DFT (PBEsol) gives Li2Rh3As (P-3m1) a resistivity at 300 K of a square wire 8 nm wide of 19.6 μΩ cm. DFT (PBEsol) gives tetragonal Al₃CuSr (I4mm) a resistivity at 300 K of a square wire 8 nm wide of 24.3 μΩ cm. DFT (PBEsol) predicts that hexagonal NbTi₂B₆ (P6/mmm) has a resistivity at 300 K of a square wire 8 nm wide of 16.8 μΩ cm. DFT (PBEsol) gives trigonal Al₃Zr₅C₇ (P3m1) a resistivity at 300 K of a square wire 8 nm wide of 45.1 μΩ cm. DFT (PBEsol) gives monoclinic Sc₃PbTe₆ (C2/m) a resistivity at 300 K of a square wire 8 nm wide of 62.5 μΩ cm. DFT (PBEsol) predicts that trigonal Mg₁₂Sc₂N₃ (P3̄m1) has a resistivity at 300 K of a square wire 8 nm wide of 17.0 μΩ cm. DFT (PBEsol) gives orthorhombic CoScB₂ (Cmcm) a resistivity at 300 K of a square wire 8 nm wide of 20.0 μΩ cm. DFT (PBEsol) gives Sc3Zr2N5 (C2/m) a resistivity at 300 K of a square wire 8 nm wide of 25.9 μΩ cm. DFT (PBEsol) predicts that Zr5Al2SiN (C2/m) has a resistivity at 300 K of a square wire 8 nm wide of 126.4 μΩ cm. DFT (PBEsol) gives rhombohedral Zr₄Ca₃NaN₈ (R3̄m) a resistivity at 300 K of a square wire 8 nm wide of 93.1 μΩ cm. r2SCAN meta-GGA gives WC-type RuB (spin-orbit: if heavy) a resistivity at 300 K of a square wire 8 nm wide of 11.1 μΩ cm. DFT (PBEsol) gives tetragonal Sc₅As₄Se (I4/m) a resistivity at 300 K of a square wire 8 nm wide of 32.1 μΩ cm.